Simulation summary

Formula  Space group  Theory  Remark  Bulk elastic modulus [GPa]  experiment
Ba2MgF6  I4/mmm  SevenNet-0 (machine-learned potential)  -  56  -
AlIn2GaN4  I-4  r2SCAN  -  170  -
NaBa2RuO6  Fm-3m  SevenNet-l3i5 (machine-learned potential)  -  83  -
SnGeSb4Te8  Pm  rVV10  -  33  -
Zn4SeTeS2  Cm  r2SCAN  -  66  -
SrInAlGe2  P3m1  PBEsol  -  52  -
Ba3Nb2CrO9  P-3m1  SevenNet-0 (machine-learned potential)  -  116  -
Ta6Ag3Au  Amm2  SevenNet-l3i5 (machine-learned potential)  -  143  -
TiTa4Mn5  P4/mmm  PET-OMat-S (machine-learned potential)  -  214  -
RhPt4Pd7  P-3m1  PET-OMat-S (machine-learned potential)  -  197  -
TiP4  Cmmm  HSE06  -  113  -
CaMgY2  P4/mmm  MACE-MPA-0 (machine-learned potential)  -  34  -
Pt4AuSn  P21/m  PBEsol  -  226  -
Ta3VB4  Cm  PET-MAD-S 1.6 (machine-learned potential)  -  251  -
TiCuSn4  P4/mcc  PBEsol  -  84  -
Ag2HgGeS2Te2  C2  PBEsol  -  46  -
Cd3Se2Te  I-4m2  r2SCAN  -  48  -
Sr2Y2O5  C2/m  MACE-MPA-0 (machine-learned potential)  -  105  -
In6Al7  R-3m  PBEsol  -  56  -
Ba3SrSe3Te  Immm  PBEsol  -  39  -
SiO2  C2/m  SevenNet-0 (machine-learned potential)  -  222  SiO2 (amorphous): bulk modulus = 36.5 GPa (isothermal)
Rb2NiCl5  I4mm  PBEsol  -  14  -
Pt8Ni  I4/mmm  PBEsol  -  280  -
Ni2BiSbAsP  P21  PET-OMat-S (machine-learned potential)  -  100  -
AgAlSSe  Cc  PBEsol  -  66  -
HgSnS  P3m1  PBEsol  doubtful: it relaxed to a cell whose proportions differ from the given one's by over 8%  28  -
AgCuCdSiTe4  I-4  MACE-MPA-0 (machine-learned potential)  -  42  -
Sr2Pd  I4/mcm  PBEsol  -  30  -
Y5NiSe4  I4/m  PBEsol  -  80  -
Ga4Al2In2TeSe3S4  Cm  PET-OMat-S+D3(BJ) (machine-learned potential)  -  32  -
Ru3Ni  P-6m2  SevenNet-0 (machine-learned potential)  -  292  -
AgCuIn2Se4  I-42m  PET-OMAD-S (machine-learned potential)  -  57  -